compound  space group  case  theory  result
Au$_{4}$BC  P4/mmm  -  DFT (PBEsol)  density of states within about 0.2 eV of the Fermi level 0.549 states/eV per atom
ordered NbGa$_{0.5}$Al$_{1.5}$  R$\bar{3}$m  on the lattice of Hf2GaAl3  DFT (PBEsol)  density of states within about 0.2 eV of the Fermi level 0.636 states/eV per atom
vanadium molybdenum aluminum nitride VMo$_{2}$AlN$_{4}$  P3m1  -  r2SCAN+SOC  density of states within about 0.2 eV of the Fermi level 0.492 states/eV per atom
titanium niobium carbide Ti$_{2}$Nb$_{2}$C$_{3}$  I4/mmm  on the lattice of Ti2W2C3  r2SCAN meta-GGA  density of states within about 0.2 eV of the Fermi level 0.527 states/eV per atom
VNb$_{6}$In intermetallic  Pm$\bar{3}$  -  DFT-LDA  density of states within about 0.2 eV of the Fermi level 1.060 states/eV per atom
Ta$_{4}$W$_{2}$Ti$_{3}$ intermetallic  P$\bar{3}$m1  on the lattice of Ta4W2Mo3  r2SCAN meta-GGA  density of states within about 0.2 eV of the Fermi level 1.366 states/eV per atom
Mo$_{4}$Al$_{3}$Pt intermetallic  Fmm2  -  r2SCAN meta-GGA  density of states within about 0.2 eV of the Fermi level 0.506 states/eV per atom
Zr$_{2}$PdIn intermetallic  P4/mmm  -  r2SCAN+D3(BJ)  density of states within about 0.2 eV of the Fermi level 0.743 states/eV per atom; mean Fermi velocity 3.959 10⁵ m/s; Drude plasma energy (mean over directions) 4.560 eV; Drude plasma energy (in the basal plane) 4.530 eV; Drude plasma energy (along c) 4.618 eV; resistivity times mean free path, ρλ (mean over directions) 12.14 10⁻¹⁶ Ω m²